Calculated properties

With DFT (r2SCAN), we obtain for CdZnGa3As3S2 (Cm) a shear modulus of 37 GPa and a Young's modulus of 94 GPa. Calculations on TiV2O7 (P1) with r²SCAN+U yield a static dielectric constant of 66.5. With the Bethe-Salpeter equation (on r²SCAN's bands), we obtain for KCa3GaAl2Ge3O14 (Cm) (gap: G0W0) a binding energy of the lowest singlet exciton by the Bethe-Salpeter equation of 0.720 eV, a height of the first bright exciton above the lowest singlet of 0.000 meV, a separation of the lowest singlet from the first that isn't dark of 0.000 meV, a total oscillator strength of the first bright exciton of 0.24 per nm³, a best-polarised oscillator strength of the first bright exciton of 0.7 per nm³ and a height of the lowest singlet exciton above the lowest triplet of 171.2 meV. With DD-r²SCANH with spin-orbit coupling, we obtain for wolframite-type scandium orthotantalate (P2/c) a computed band gap of 6.61 eV. Calculations on Nb2B2C (R-3m) (spin-orbit: if heavy) with DFT (r2SCAN) yield a logarithmic mean energy of the phonons that couple in r2SCAN, with any correction for spin-orbit coupling of 29.2 meV, a London penetration depth without defects in r2SCAN, with any correction for spin-orbit coupling of 43 nm, a coherence length without defects in r2SCAN, with any correction for spin-orbit coupling of 41 nm, a spread of the superconducting gap over the Fermi surface in r2SCAN, with any correction for spin-orbit coupling of 37 % and a product of λ and the phonons' mean square energy in r2SCAN, with any correction for spin-orbit coupling of 1358 meV². Calculations on C40 vanadium disilicide (21-31) (P6_422) with DFT (r2SCAN) yield a surface energy of 2.22 J/m2. Calculations on spinel MgRh2O4 with DFT (r2SCAN) yield an electronic permittivity by r2SCAN of 6.06. Calculations on the (121) surface of Ta2MoTcNi2B4 (Pmm2) (no spin) with DFT (r2SCAN) yield a surface energy of 3.25 J/m2. With DFT (r2SCAN), we obtain for Hf2TiO6 (P42/mnm) a net magnetic moment of 0.00 μB/atom. Calculations on Ba2NiTeO6 (C2/m) with r²SCAN+U yield a largest atomic moment of 1.68 μB, a magnetisation of 0.00 T and a lead of parallel spins over the best other order of -11 meV per magnetic atom. Calculations on Hf2Nb5Tc (P4/mmm) with DFT (r2SCAN) yield a formation energy of -0.12 eV/atom. Measurements on Mo0.5Tc0.5 (alloy) find a band gap of 0 eV (a metal, no gap). Calculations on intermetallic MoTc (P-3m1) with r²SCAN+rVV10 yield a computed band gap of 0.00 eV. Calculations on the barium nickel fluoride BaNi2F6 (Pnma) with r²SCAN+U yield a largest atomic moment of 1.74 μB, a magnetisation of 0.00 T and a lead of parallel spins over the best other order of -28 meV per magnetic atom. With Boltzmann equation in the hybrid HSE06, we obtain for CrRu(BO3)2 (R-3) (temperature: 300) (remark: without scattering by spins) a mean lattice thermal conductivity in HSE06 at 300 K of 44.9 W/(m K), a lattice thermal conductivity in its worst direction at 300 K by the Boltzmann equation in HSE06 of 38.76 W/(m K) and a ratio of the best direction's lattice thermal conductivity to the worst's at 300 K by the Boltzmann equation in HSE06 of 1.24. With Boltzmann equation in the hybrid HSE06, we obtain for the lanthanum molybdenum oxide LaMoO3 (Pnma) (temperature: 300) a mean width of the phonons, as a share of their frequency, at 300 K by the Boltzmann equation in HSE06 of 2.30 % and a share of the lattice thermal conductivity that is tunnelling between modes at 300 K by the Boltzmann equation in HSE06 of 7.00 %. Calculations on AgTe (Fm-3m) with r²SCAN+rVV10 yield a bulk modulus of 72 GPa. With PBEsol, with HSE06's band energies, we obtain for CdZnSi2As2P2 (P1) (carriers: holes) a weighted hole mobility, the mobility times the density-of-states mass to the power 3/2 of 140 cm²/(V s), a momentum relaxation time of holes of 91 fs and a holes' density-of-states mass on HSE06's bands of 0.51 mₑ. Calculations on HgCd3Sb4AsP3 (P2_1) with hybrid DFT (HSE06) yield a net magnetic moment of 0.00 μB/atom. Calculations on barium perrhenate (BaRe2O8) (P-3) with DFT (r2SCAN) yield a volume of 20.3 Å³/atom. With r²SCAN+rVV10, we obtain for the potassium copper vanadium oxide K2CuV2O7 (P-42_1m) a density of 3.04 g/cm³, an energy above competing phases of 17 meV/atom and a cohesive energy of 5.24 eV/atom. With DFT (r2SCAN), we obtain for the hafnium tin oxide HfSn2O6 (Pnnm) a formation energy of -2.50 eV/atom. With DFT-PBEsol, we obtain for the (100) surface plane of tantalum oxide Ta4O (I4/mmm) a work function of 4.09 eV. With DFT (r2SCAN), we obtain for the magnesium aluminum boride MgAlB4 (Cmmm) a net magnetic moment of 0.00 μB/atom. With DFT (r2SCAN), we obtain for the nickel platinum silicide Ni3PtSi4 (P2_1/m) a phonon-limited resistivity at 300 K of 16.6 μΩ cm.